{"compound": "InGaZnO₄ in the amorphous phase", "system": "O atom (bonded to 1 In, 1 Ga and 1 Zn at 1.85 to 2.13 Å), defect-free, quenched sample 1", "method": "r2SCAN meta-GGA", "remark": "such values missed their lab check; a learned potential made the glass", "¹⁷O QCC (C_Q) [MHz]": 5.53, "EFG asymmetry parameter η": 0.15}